Computed values

compound  theory  remark  result
elementary step RuO3(OH)* + * → RuO3* + OH* on Ru(10-15)  RPBE//rev-vdW-DF2  -  barrier height from the adsorbed reactant to the transition state 0.23 eV
breakdown of CH3NCH2CH already adsorbed on Ni/Si-terminated NiSi(111) into CH3N* and CH2CH*  rev-vdW-DF2  this method missed its lab check  barrier height from the adsorbed reactant to the transition state 1.33 eV
CH3Cl* → CH3* + Cl* on Rh(111)  r2SCAN+rVV10//rev-vdW-DF2  the same calculation in rev-vdW-DF2 missed its lab check; the slab's lower magnetic state isn't used  barrier height from the adsorbed reactant to the transition state 0.84 eV; ETS − E(gas-phase reactant) 0.08 eV
reaction Ir(EtCp)(CO)2* → Ir(CO)2* + (EtCp)* on Ir(111)  r2SCAN+rVV10//rev-vdW-DF2  the same calculation in rev-vdW-DF2 missed its lab check  barrier height from the adsorbed reactant to the transition state 0.41 eV; ETS − E(gas-phase reactant) -3.81 eV
the reaction HCHO* → CH2* + O* on Al/Sc-terminated Al3Sc(111)  optB88-vdW//rev-vdW-DF2  the same calculation in rev-vdW-DF2 missed its lab check  barrier height from the adsorbed reactant to the transition state 0.62 eV; ETS − E(gas-phase reactant) -1.62 eV
the reaction Mo(cyclo[CCHCHCHCHCH])(C6H6)* → Mo(C6H6)* + cyclo[CCHCHCHCHCH]* on Mo(321)  optB88-vdW//rev-vdW-DF2  the same calculation in rev-vdW-DF2 missed its lab check; the barrier may be too low, as DFT didn't follow the whole path; the barrier may be far too high, as the path may not begin at the reactant's lowest pose  barrier height from the adsorbed reactant to the transition state 0.60 eV
transfer of SiI3 from adsorbed cyclo[C(CH2CH3)(SiI3)CHCHCHCH] to the Ni-terminated δ-Ni2Si(100) surface (axes b < a < c) to leave adsorbed ethylcyclopentadienyl  RPBE//rev-vdW-DF2  the path may rise further; only an estimate, as no saddle converged; further bonds break past the saddle  barrier height from the adsorbed reactant to the transition state 0.61 eV; ETS − E(gas-phase reactant) 0.24 eV
elementary step Ni(cyclo-CCHCHCHCH)(CH2CHCH2)* → Ni(CH2CHCH2)* + cyclo-CCHCHCHCH* on NiAl(110) (Al/Ni-terminated)  RPBE//rev-vdW-DF2  -  barrier height from the adsorbed reactant to the transition state 0.61 eV
the reaction Ti(C2H5)CpCl2* → TiCpCl2* + C2H5* on Al-terminated Al3Ti(110)  rev-vdW-DF2  this method missed its lab check; a bond is so stretched that an adsorbate may be little more than its pieces; the barrier may be far too high, as the path may not begin at the reactant's lowest pose  barrier height from the adsorbed reactant to the transition state 0.97 eV
the reaction TiI* → Ti* + I* on Si-terminated C54-TiSi2(111)  RPBE//rev-vdW-DF2  the top lies below the separated reactants or products  barrier height from the adsorbed reactant to the transition state 0.84 eV
dissociation of adsorbed CCN into C2* and N* on Si-terminated TaSi2(10-12)  RPBE//rev-vdW-DF2  the surface itself rearranges  barrier height from the adsorbed reactant to the transition state 1.23 eV
reaction Ti(CH3)(Cp)* → Ti(CH3)* + (Cp)* on Si-terminated TiSi(210) (axes b < c < a)  optB88-vdW//rev-vdW-DF2  the same calculation in rev-vdW-DF2 missed its lab check; the saddle has no imaginary mode on a rigid slab; DFT didn't follow the whole path  barrier height from the adsorbed reactant to the transition state 1.71 eV
formation of surface-bound cyclopentadienyl and SiH3 from adsorbed cyclo[CH(SiH3)CHCHCHCH] on the Si termination of tetragonal MoSi2(112)  rev-vdW-DF2  this method missed its lab check; a much lower path may exist  barrier height from the adsorbed reactant to the transition state 1.47 eV; ETS − E(gas-phase reactant) -0.23 eV
the reaction C2H6* → 2 CH3* on Si-terminated tetragonal WSi2(112)  rev-vdW-DF2  this method missed its lab check  barrier height from the adsorbed reactant to the transition state 2.10 eV; ETS − E(gas-phase reactant) 1.86 eV
the reaction CH3N(CH)CH3* → CH3N(C)CH3* + H* on Cu(111)  rev-vdW-DF2  this method missed its lab check  barrier height from the adsorbed reactant to the transition state 0.65 eV
dissociation of adsorbed CH3CHC into adsorbed CH2CHC and H on the Co/Si-terminated CoSi(100) surface  rev-vdW-DF2  this method missed its lab check  barrier height from the adsorbed reactant to the transition state 0.57 eV
reaction Mo(N(CH3)2)2(NH2)* → Mo(N(CH3)2)2(NH)* + H* on Mo/N-terminated β-Mo2N(001)  optB88-vdW//rev-vdW-DF2  the same calculation in rev-vdW-DF2 missed its lab check  barrier height from the adsorbed reactant to the transition state 1.20 eV
the reaction C2H5* → CH3CH* + H* on Si-terminated CoSi2(111)  r2SCAN+rVV10//rev-vdW-DF2  the same calculation in rev-vdW-DF2 missed its lab check  barrier height from the adsorbed reactant to the transition state 0.58 eV